{"formula": "cubic LiVOsGe", "sg": "F4̄3m", "xc": "r²SCAN", "average QTAIM atomic volume of Li [Å^3]": 2.9, "average QTAIM atomic volume of V [Å^3]": 10.8, "average QTAIM atomic volume of Os [Å^3]": 22.4, "average QTAIM atomic volume of Ge [Å^3]": 16.2}
{"formula": "Sc4Au2O", "sg": "I4/mmm", "xc": "r²SCAN", "average QTAIM atomic volume of Sc [Å^3]": 11.4, "average QTAIM atomic volume of Au [Å^3]": 35.8, "average QTAIM atomic volume of O [Å^3]": 12.1}
{"formula": "orthorhombic Cd₂I₃Br", "sg": "Pmm2", "xc": "r2SCAN+rVV10", "average QTAIM atomic volume of Cd [Å^3]": 22.5, "average QTAIM atomic volume of I [Å^3]": 48.8, "average QTAIM atomic volume of Br [Å^3]": 39.5}
{"formula": "PtGa2Al6", "sg": "Immm", "xc": "r²SCAN", "average QTAIM atomic volume of Pt [Å^3]": 41.1, "average QTAIM atomic volume of Ga [Å^3]": 31.0, "average QTAIM atomic volume of Al [Å^3]": 9.6}
{"formula": "tetragonal BaAu₃As", "sg": "I4mm", "xc": "r²SCAN", "average QTAIM atomic volume of Ba [Å^3]": 25.4, "average QTAIM atomic volume of Au [Å^3]": 24.1, "average QTAIM atomic volume of As [Å^3]": 20.3}
{"formula": "monoclinic KNbS₄", "sg": "C2/c", "xc": "r2SCAN+rVV10", "average QTAIM atomic volume of K [Å^3]": 21.0, "average QTAIM atomic volume of Nb [Å^3]": 12.6, "average QTAIM atomic volume of S [Å^3]": 30.6}
{"formula": "monoclinic Tl₂BrF₃", "sg": "C2/m", "xc": "r2SCAN+rVV10", "average QTAIM atomic volume of Tl [Å^3]": 23.9, "average QTAIM atomic volume of Br [Å^3]": 37.3, "average QTAIM atomic volume of F [Å^3]": 14.4}
{"formula": "RbTl3Ce2Se6", "sg": "C2/m", "xc": "r2SCAN+rVV10", "average QTAIM atomic volume of Rb [Å^3]": 27.1, "average QTAIM atomic volume of Tl [Å^3]": 32.4, "average QTAIM atomic volume of Ce [Å^3]": 20.1, "average QTAIM atomic volume of Se [Å^3]": 35.2}